First-principles data

Calculations on rhombohedral BaBi$_{2}$SnS$_{6}$ (#146) with r2SCAN+rVV10 yield an electron density-of-states effective mass of 3.6 m_0, an effective conduction band density of states (300 K) of 1.7e+20 cm^-3, an energy offset of the second conduction band from the first of 0.92 eV, a valence-band hole effective mass of 0.53 m_0, a m*$_{DOS}$,h of 0.51 m_0 and an effective DOS N$_{v}$ (T = 300 K) of 9.1e+18 cm^-3.

Calculations on monoclinic Sr$_{6}$P$_{2}$NBr$_{3}$ (#12) with r2SCAN+rVV10 yield an electron density-of-states effective mass of 1.3 m_0, an effective conduction band density of states (300 K) of 3.7e+19 cm^-3, an energy offset of the second conduction band from the first of 0.40 eV, a valence-band hole effective mass of 4.0 m_0, a m*$_{DOS}$,h of 6.9 m_0 and an effective DOS N$_{v}$ (T = 300 K) of 4.5e+20 cm^-3.

With r2SCAN+rVV10, we obtain for C6H6AgClO4 (Cmcm) an electron density-of-states effective mass of 1.1 m_0, an effective conduction band density of states (300 K) of 2.7e+19 cm^-3, an energy offset of the second conduction band from the first of 0.70 eV, a valence-band hole effective mass of 2.4 m_0, a m*$_{DOS}$,h of 7.5 m_0 and an effective DOS N$_{v}$ (T = 300 K) of 5.1e+20 cm^-3.

With r2SCAN+rVV10, we obtain for SrHgNpBr6 (No. 149) an electron density-of-states effective mass of 8.0 m_0, an effective conduction band density of states (300 K) of 5.7e+20 cm^-3, a gap to the next-higher conduction band in the same spin channel of 0.00 eV, an absolute energy difference between the majority- and minority-spin conduction band edges of 0.71 eV, a valence-band hole effective mass of 1.4 m_0 and a m*$_{DOS}$,h of 0.81 m_0.

Calculations on rhombohedral TlAtBr$_{2}$ (#166) with r2SCAN+rVV10 yield an electron density-of-states effective mass of 1.6 m_0, an effective conduction band density of states (300 K) of 5.1e+19 cm^-3, an energy offset of the second conduction band from the first of 2.85 eV, a valence-band hole effective mass of 2.5 m_0, a m*$_{DOS}$,h of 5.9 m_0 and an effective DOS N$_{v}$ (T = 300 K) of 3.6e+20 cm^-3.

Calculations on hexagonal MnSe (#186) with DFT (r2SCAN) yield an electron density-of-states effective mass of 2.9 m_0, an effective conduction band density of states (300 K) of 1.3e+20 cm^-3, a gap to the next-higher conduction band in the same spin channel of 0.00 eV, a valence-band hole effective mass of 1.4 m_0, a m*$_{DOS}$,h of 3.6 m_0 and an effective DOS N$_{v}$ (T = 300 K) of 1.7e+20 cm^-3.

With r2SCAN+rVV10, we obtain for monoclinic Na$_{2}$SbAsTe$_{4}$ (#10) an electron density-of-states effective mass of 0.20 m_0, an effective conduction band density of states (300 K) of 2.2e+18 cm^-3, an energy offset of the second conduction band from the first of 0.60 eV, a valence-band hole effective mass of 0.63 m_0, a m*$_{DOS}$,h of 1.6 m_0 and an effective DOS N$_{v}$ (T = 300 K) of 5.1e+19 cm^-3.

With r2SCAN+rVV10, we obtain for CsAgBeCl4 (P21/m) an electron density-of-states effective mass of 0.54 m_0, an effective conduction band density of states (300 K) of 1e+19 cm^-3, an energy offset of the second conduction band from the first of 0.55 eV, a valence-band hole effective mass of 2.4 m_0, a m*$_{DOS}$,h of 7.7 m_0 and an effective DOS N$_{v}$ (T = 300 K) of 5.4e+20 cm^-3.